First-principles data

| Formula | Symmetry | Case | Method | Remark | Result |
|---|---|---|---|---|---|
| orthorhombic GaAlNAs | P2221 | +1% biaxial strain in the (010) plane | r2SCAN meta-GGA | - | atomic volume 16.2 Å³/atom |
| trigonal LiZrSe2 | P-3m1 | +1.5% uniaxial strain along [0001], other dimensions held | r2SCAN meta-GGA | without LO-TO splitting | highest phonon wavenumber at q = 0 (without LO–TO splitting) 306 cm⁻¹ |
| orthorhombic Ti3ZrRu4 | Pmmm | - | r2SCAN meta-GGA | - | electron-phonon coupling strength λ 0.152; mean free path l_e of conduction electrons at room temperature 31.12 nm |
| RbAu3Te2 | P-3m1 | - | DD-RSH-CAM | - | theoretical minimum direct band gap 3.402 eV |
| tetragonal BaCaLa2Cu | P4/mmm | - | PET-OMAD-S (machine-learned potential) | - | formation energy per atom 0.12 eV per atom |
| tetragonal Bi2O2Se | I4/mmm | at 7.5 GPa | r2SCAN meta-GGA | without LO-TO splitting | highest phonon wavenumber at q = 0 (without LO–TO splitting) 473 cm⁻¹ |
| tetragonal Sr4As2N | I4/mmm | on the lattice of Sr4Au2N | r2SCAN+SOC | - | N(E) within ~0.2 eV of E_F 0.722 states/eV per atom |
| Be2ZnHgS4 | P-42m | +1% biaxial strain in the (001) plane, other dimensions held | GGA-PBEsol | - | lowest optical-branch frequency at the BZ center (negative for an imaginary mode) 65.24 cm⁻¹; mean clamped-ion dielectric constant 6.584; directionally averaged long-wavelength refractive index 2.566; double refraction (n_e − n_o) 0.053 |